Cu$_2$HgGeS$_2$Te$_2$ in Fmm2 by r²SCAN-L -> volume 24.5 Å³ per atom